Calculated properties

With DFT (PBEsol), we obtain for Ni6Ag2SnPb11 (Pm) a theoretical band gap of 0.00 eV.

With hybrid DFT (HSE06), we obtain for SnSb2Te4 (#166) ([1-100] axis strained uniaxially by -1.5%) a theoretical band gap of 0.50 eV.